First-principles data

ωB97X-D3(BJ) run on transition state of the gas-phase ligand exchange SiH(CH3)2(N(CH3)2) + SiH4 → SiH2(CH3)(N(CH3)2) + SiH3CH3, singlet PES finished: imag. freq. (abs. value) = 432 cm^-1, Si-Si bond length, additional bond between the reaction partners = 2.59 Å, Mayer bond index of the additional Si–Si bond between the reactant fragments = 0.30, Hirshfeld charge of the first reactant fragment = 0.08 e
ωB97X-D3(BJ) run on transition state of the gas-phase ligand exchange Mo((CH3)3CN)2(N(CH3)2)2 + SiH2Cl2 → Mo((CH3)3CN)2(N(CH3)2)Cl + SiH2ClN(CH3)2, singlet PES finished: imag. freq. (abs. value) = 128 cm^-1, additional inter-reactant Mo–Cl bond distance = 3.20 Å, Mo–Cl Mayer BO (additional inter-reactant bond) = 0.20, Hirshfeld charge of the first reactant fragment = 0.18 e
ωB97X-D3(BJ) run on transition state for the gas-phase protolysis reaction GeCl₃F + HF → GeCl₂F₂ + HCl, singlet PES finished: imag. freq. (abs. value) = 439 cm^-1, Hirshfeld charge of the first reactant fragment = -0.05 e
ωB97X-D3(BJ) run on TS for gas-phase activation of CH₃CH₂I by RhCl₃ via oxidative addition to form Rh(C₂H₅)Cl₃I, triplet pathway finished: imag. freq. (abs. value) = 308 cm^-1, Hirshfeld charge of the first reactant fragment = -0.30 e, sum of atomic spin populations over the first reactant = 1.79
ωB97X-D3(BJ) run on transition state of the gas-phase silylation Ni(acac)2 + SiH2Cl2 → Ni(SiHCl2)(acac) + Hacac, singlet path; Hacac: acetylacetone (enol), acac: acetylacetonate finished: imag. freq. (abs. value) = 828 cm^-1, additional inter-reactant Ni–H bond distance = 1.58 Å, Ni–H Mayer BO (additional inter-reactant bond) = 0.33, Hirshfeld charge of the first reactant fragment = -0.03 e
ωB97X-D3(BJ) run on transition state of the gas-phase abstraction Ru(CH2CHCHCH2)(PhEt) + Br → Ru(cyclo[C(CHCH3)CHCHCHCHCH])(CH2CHCHCH2) + HBr, doublet path; PhEt: ethylbenzene finished: imag. freq. (abs. value) = 534 cm^-1, Hirshfeld charge of the first reactant fragment = 0.26 e, sum of atomic spin populations over the first reactant = 0.88
ωB97X-D3(BJ) run on the transition state of the gas-phase protolysis Ti(N(CH3)2)2Cl2 + HI → Ti(N(CH3)2)2ClI + HCl, singlet path finished: imag. freq. (abs. value) = 285 cm^-1, Hirshfeld charge of the first reactant fragment = 0.04 e
ωB97X-D3(BJ) run on transition state of the ligand-exchange reaction MoI₄ + SiH₃N(CH₃)₂ → Mo(N(CH₃)₂)I3 + SiH₃I in the gas phase, triplet pathway finished: imag. freq. (abs. value) = 90 cm^-1, Hirshfeld charge of the first reactant fragment = 0.02 e, sum of atomic spin populations over the first reactant = 1.93
ωB97X-D3(BJ) run on the transition state of the gas-phase abstraction Ga(C2H5)3 + NH2 → Ga(C2H4)(C2H5)2 + NH3, doublet path finished: imag. freq. (abs. value) = 1213 cm^-1, additional inter-reactant Ga–N bond distance = 1.98 Å, Ga–N Mayer BO (additional inter-reactant bond) = 0.75, Hirshfeld charge of the first reactant fragment = 0.08 e, sum of atomic spin populations over the first reactant = 0.89
ωB97X-D3(BJ) run on the transition state of the gas-phase ligand exchange Mo(CH3)3F3 + Al(CH3)3 → Mo(CH3)4F2 + Al(CH3)2F, singlet path, step 2 of 2 finished: imag. freq. (abs. value) = 80 cm^-1, Hirshfeld charge of the first reactant fragment = -0.14 e
ωB97X-V run on transition state for the gas-phase protolysis reaction RuOF₄ + HCOOH → RuO(HCOO)F₃ + HF, singlet PES finished: imag. freq. (abs. value) = 101 cm^-1, Hirshfeld charge of the first reactant fragment = 0.01 e
ωB97X-D3(BJ) run on transition state of the gas-phase ligand exchange Mo(CH2CHCH2)Cp(CO)2 + TiCl4 → MoCpCl(CO)2 + Ti(CH2CHCH2)Cl3, singlet pathway, elementary step 2 of 2 finished: imag. freq. (abs. value) = 79 cm^-1, additional inter-reactant Mo–Cl bond distance = 3.38 Å, Mo–Cl Mayer BO (additional inter-reactant bond) = 0.12, Hirshfeld charge of the first reactant fragment = 0.32 e
ωB97X-D3(BJ) run on transition state of the gas-phase protolysis Pt(CH3)3Cp + CH3OH → Pt(CH3O)(CH3)3 + CpH, singlet PES finished: imag. freq. (abs. value) = 476 cm^-1, Hirshfeld charge of the first reactant fragment = 0.19 e
ωB97X-D3(BJ) run on transition state for the gas-phase protolysis reaction GaH₂(C₂H₅) + H₂ → GaH₃ + C₂H₆, singlet PES finished: imag. freq. (abs. value) = 1504 cm^-1, additional inter-reactant Ga–H bond distance = 1.66 Å, Ga–H Mayer BO (additional inter-reactant bond) = 0.32, Hirshfeld charge of the first reactant fragment = 0.01 e
ωB97X-D3(BJ) run on transition state of the gas-phase ligand exchange MoCp2Cl2 + AlH3 → MoHCpCl2 + AlH2Cp, on the triplet potential energy surface, elementary step 1 of 2 finished: imag. freq. (abs. value) = 60 cm^-1, additional inter-reactant Mo–Al bond distance = 2.86 Å, Mo–Al Mayer BO (additional inter-reactant bond) = 0.38, Hirshfeld charge of the first reactant fragment = 0.10 e, sum of atomic spin populations over the first reactant = 1.94
ωB97X-D3(BJ) run on transition state of the gas-phase oxidative addition Mo(EtCp)2 + Si2H6 → Mo(EtCp)2(SiH3)2, triplet pathway finished: imag. freq. (abs. value) = 112 cm^-1, Hirshfeld charge of the first reactant fragment = 0.26 e, sum of atomic spin populations over the first reactant = 1.65